| Formula | Space group | Functional | Modulus of rigidity (Hill average) [GPa] | Hill-averaged Young's modulus [GPa] | Poisson's ratio from the Hill-averaged bulk and shear moduli | Vickers hardness H$_V$ from an empirical formula [GPa] | Polycrystalline longitudinal elastic wave velocity v$_l$ [km/s] | Aggregate shear-wave velocity V$_S$ [km/s] |
|---|---|---|---|---|---|---|---|---|
| AlAsGa$_6$Sb$_6$ | Imm2, No. 44 | PET-OMAD-S (machine-learned potential) | 27.90 | 70.60 | 0.265 | 4.212 | 4.035 | 2.281 |